[r2SCAN + SOC + Boltzmann transport with a constant mean free path] LaPd2Al3 (space group #191), r2SCAN structure (remark: not checked against measurements): transverse orbital magnetoresistance Δρ/ρ at Bλ = 100 T nm (averaged over three axes) = 3.4 %, transverse orbital magnetoresistance Δρ/ρ at Bλ = 1000 T nm (averaged over three axes) = 66 %, longitudinal orbital magnetoresistance Δρ/ρ at Bℓ = 100 T nm, averaged over three axes = 1.3 %, longitudinal orbital magnetoresistance Δρ/ρ at Bℓ = 1000 T nm, averaged over three axes = 19 %
[PBEsol + Boltzmann transport with a constant mean free path] SnNb3S6 (space group #182), r2SCAN structure (remark: not checked against measurements): transverse orbital magnetoresistance Δρ/ρ at Bλ = 100 T nm (averaged over three axes) = 0.74 %, transverse orbital magnetoresistance Δρ/ρ at Bλ = 1000 T nm (averaged over three axes) = 35 %, longitudinal orbital magnetoresistance Δρ/ρ at Bℓ = 100 T nm, averaged over three axes = 0.027 %, longitudinal orbital magnetoresistance Δρ/ρ at Bℓ = 1000 T nm, averaged over three axes = 0.29 %